Calculated properties

* Ti2GaN in P63/mmc, Co substituting for Ga, 1 in 8: PBEsol electronic DOS in a window of about ±0.4 eV centered on the Fermi energy 0.461 states/eV per atom
* rhombohedral GaPtMg2O6 in R3, #146, neutral vacant O site (VO) (site 2 of 2), periodic cell with 40 atoms: HSE06 (remark: doubtful: the run may have ended in a false, metastable or unconverged electronic or spin state) electronic DOS in a window of about ±0.4 eV centered on the Fermi energy 0.287 states/eV per atom
* cubic WV4Zr in F-43m, #216, neutral vanadium antisite on the Zr site, periodic cell with 24 atoms: PBEsol electronic DOS in a window of about ±0.4 eV centered on the Fermi energy 1.184 states/eV per atom
* tetragonal W7Ta in P4/mmm, #123, Nb at the Ta position (NbTa), 1 in every 4 substituted: r2SCAN+rVV10 electronic DOS in a window of about ±0.4 eV centered on the Fermi energy 0.366 states/eV per atom
* trigonal Ta2N in P-31m, #162, Li at the Ta position (LiTa), 1 in every 18 substituted: PBEsol electronic DOS in a window of about ±0.4 eV centered on the Fermi energy 0.324 states/eV per atom
* monoclinic Cu4AgF8 in C2/m, #12, neutral vacant Cu site (VCu) (site 1 of 2), periodic cell with 26 atoms: r2SCAN electronic DOS in a window of about ±0.4 eV centered on the Fermi energy 0.237 states/eV per atom, near-EF spin polarization -62.73 %, total spin moment per cell 7 Bohr magnetons, maximum atom-resolved spin moment 0.773 Bohr magnetons
* A15 SnV3 in Pm-3n, #223, Rh at the Sn position (Rh_Sn), x_Rh = 25%: r2SCAN electronic DOS in a window of about ±0.4 eV centered on the Fermi energy 1.186 states/eV per atom
* monoclinic MoTi8Si3C3 in Cm, #8, middle one of the dopant pairs: PBEsol electronic DOS in a window of about ±0.4 eV centered on the Fermi energy 0.541 states/eV per atom